r2SCAN meta-GGA predicts that an O atom (bonded to 2 In and 2 Zn at 1.96 to 2.18 Å) in amorphous In-Ga-Zn-O (In:Ga:Zn = 2:1:3) (defect-free, melt-quenched sample 2) (remark: such values missed their lab check; a learned potential made the glass) has a ¹⁷O quadrupole coupling constant (C_Q) of -3.21 MHz and an EFG tensor asymmetry of 0.42.
r2SCAN meta-GGA gives an O atom (bonded to 3 In; 1.42 Å from the defect) at interstitial H (charge +1; as a hydroxyl; nearest metals In at 2.5 Å, In at 2.6 Å, In at 2.7 Å, In at 2.7 Å and In at 2.7 Å) in In₂O₃ in the amorphous state (remark: such values missed their lab check; a learned potential made the glass) a ¹⁷O quadrupole coupling constant (C_Q) of 3.05 MHz and an EFG tensor asymmetry of 0.20.